Computed values

## C in Fd-3m, N on C's site next to N on C's site, charge +1, spin 1/2, about D3d symmetry, nucleus: C with 4 C at 1.53 to 1.55 Å, 2.51 Å from the atom with the most spin, mean of 12 alike
r2SCAN on HSE06 geometries results
remark: in a test radical the isotropic part was over 25% off the all-electron value
carbon-13 contact hyperfine coupling: 4.75 MHz
¹³C anisotropic hyperfine parameter b (A∥ = a + 2b): 0.89 MHz

## 3C-SiC in F-43m, Mg(Si), 3C polytype, charge 0, spin 1, about C3v symmetry, nucleus: C with 4 Si at 1.88 to 1.89 Å, 2.92 Å from the atom with the most spin, mean of 3 alike
PBEsol on HSE06 geometries results
carbon-13 contact hyperfine coupling: 2.84 MHz
¹³C anisotropic hyperfine parameter b (A∥ = a + 2b): 2.16 MHz
∫(ρ↑ − ρ↓) dV over the atom's Voronoi cell: 0.039 electrons